* α-cristobalite SiO2(101) with 4.9 Q³ silanols/nm², C atom (in CHCl3MoO2; bonded to H and 2 O) of the adsorbed product of the step O-MoCl4* + HCOOH → O-MoCl3(O2CH)* + HCl (earlier: MoCl5 binds at O-H and loses Cl as HCl), at a coverage of 0.61/nm²: PBEsol ΔSCF on r2SCAN+rVV10 geometries (remark: not checked against measurements; the product may have lower forms; less sure, as electrons probably drifted into a level that the hole pulls down) ΔBE(C 1s) vs. C bonded to H and 2 O in HCOOH(g) -1.01 eV